Computed values

| crystal | space group | case | functional | result |
|---|---|---|---|---|
| Rh1 Ta1 Zr2 | P4/mmm | - | HSE06 | density of states N(E) averaged over approximately E_F ± 0.4 eV 0.665 states/eV per atom |
| Ba6 N1 Na16 | Im-3m | neutral Ba on the Na site (8-fold site), 46-atom cell | PBEsol | density of states N(E) averaged over approximately E_F ± 0.4 eV 0.826 states/eV per atom |
| Al4 Ca2 Cu1 Ga3 | C222 | Hg atom occupying a Ga lattice site (5-fold site), 1 in 9 | r2SCAN | density of states N(E) averaged over approximately E_F ± 0.4 eV 0.253 states/eV per atom |
| rock-salt hafnium carbide | Fm-3m | Pd atom occupying a Hf lattice site, 25% Pd | WC | density of states N(E) averaged over approximately E_F ± 0.4 eV 0.511 states/eV per atom |
| Mg8ScPt6 | R-3 | - | optB88-vdW | density of states N(E) averaged over approximately E_F ± 0.4 eV 0.388 states/eV per atom |
| Al1 Ca1 Ge1 Pt2 | P4/nmm | Pb atom occupying an Al lattice site, 25% Pb | HSE12 | density of states N(E) averaged over approximately E_F ± 0.4 eV 0.403 states/eV per atom |
| Al6 Nb1 V1 | P4/mmm | - | SCAN+rVV10 | density of states N(E) averaged over approximately E_F ± 0.4 eV 0.199 states/eV per atom |
| Ta5 W2 | R-3m | neutral Ta on the W site, 28-atom cell | HISS | density of states N(E) averaged over approximately E_F ± 0.4 eV 0.741 states/eV per atom |
| Al1 Ge3 Sr2 Zn4 | P-4m2 | neutral Al on the Zn site (site 1 of 3), 30-atom cell | r2SCAN | density of states N(E) averaged over approximately E_F ± 0.4 eV 0.202 states/eV per atom |
| Nb2AlC MAX phase | - | Bi atom occupying an Al lattice site, 1 in 8 | HISS | density of states N(E) averaged over approximately E_F ± 0.4 eV 0.297 states/eV per atom |
| Ba2 Ir2 O3 S1 | Pm | - | HSE06 | density of states N(E) averaged over approximately E_F ± 0.4 eV 0.284 states/eV per atom |
| Fe2Co3Ni2 | R3m | Rh substituting for Co (next to 9 Co and 3 Fe), 16.7% Rh | r2SCAN | density of states N(E) averaged over approximately E_F ± 0.4 eV 0.924 states/eV per atom; spin polarization P close to the Fermi level -68.00 %; cell spin magnetic moment 24.25 Bohr magnetons; maximum local spin moment 2.962 Bohr magnetons |
| Ca3 O12 Sb1 Ti5 | P1 | far pair | SG4 | density of states N(E) averaged over approximately E_F ± 0.4 eV 0.393 states/eV per atom |
| P3 W2 | C2/m | S atom occupying a P lattice site (site 1 of 3), 1 in 18 | HSE06 | density of states N(E) averaged over approximately E_F ± 0.4 eV 0.248 states/eV per atom |
| S6 Se4 Sn4 Ta1 | P3m1 | As atom occupying a S lattice site (site 6 of 6), 1 in 18 | r2SCAN | density of states N(E) averaged over approximately E_F ± 0.4 eV 0.271 states/eV per atom |
| ordered SnS1.5Te0.5 | P1 | neutral interstitial O, 24-atom cell | r2SCAN+rVV10 | density of states N(E) averaged over approximately E_F ± 0.4 eV 0.151 states/eV per atom |